When a single cobalt adatom on Ru(0001) whose surface layer is a quarter Mg is calculated with GGA-PBEsol (remark: not checked against measurements; the added element's arrangement is assumed), the minimum activation energy for surface diffusion by hopping is 1.425 eV and the adatom–surface atom exchange barrier, E_ex is 1.748 eV.

We ran r²SCAN+rVV10 on a single Ni adatom on monolayer 1T-PtSe2 (remark: this method missed its lab check on barriers) and found that its minimum activation energy for surface diffusion by hopping is 0.423 eV.

When a single Rh adatom on Co_1ML/Rh(111) (pseudomorphic) is calculated with GGA-PBEsol (remark: not checked against measurements; a lower site may have been missed; it's partly embedded in the top layer; the added element's arrangement is assumed), the minimum activation energy for surface diffusion by hopping is 0.267 eV and the adatom–surface atom exchange barrier, E_ex is 0.618 eV.

We ran GGA-PBEsol on a single tungsten adatom on Al(111) whose surface layer is a quarter Pd (remark: not checked against measurements; a lower site may have been missed; the adatom is metastable, as it's lower once it enters or rearranges the surface; it may sink or react before it hops; the adatom is partly embedded, or the surface buckles under it; functionals disagree on its spin; the added element's arrangement is assumed) and found that its minimum activation energy for surface diffusion by hopping is 1.747 eV and its adatom–surface atom exchange barrier, E_ex is 0.000 eV.

We ran RPBE on a lone Si ad-atom on Pt(111) (remark: the same calculation in r2SCAN+rVV10 missed its lab check on barriers) and found that its minimum activation energy for surface diffusion by hopping is 0.329 eV.

When a lone V ad-atom on Cu(110) is calculated with RPBE (remark: the same calculation in r2SCAN+rVV10 missed its lab check on barriers; the adatom is metastable, as it's lower once it enters or rearranges the surface), the minimum activation energy for surface diffusion by hopping is 0.158 eV, the E_a for hopping along the second-fastest diffusion direction is 1.314 eV and the adatom–surface atom exchange barrier, E_ex is 0.207 eV.